r2SCAN on HSE06 geometries run on β-silicon nitride [P63/m, hexagonal], Si vacancy neighboring a N vacancy, charge 0, spin 1/2, on the N site with 3 Si at a mean 1.73 Å, about Cs symmetry, nucleus: N with 2 Si at 1.62 to 1.63 Å, 3.06 Å from the atom with the most spin, mean of 2 alike finished: e²Qq/h (¹⁴N) = -0.90 MHz, spin density integrated over the atom's Voronoi cell = 0.080 electrons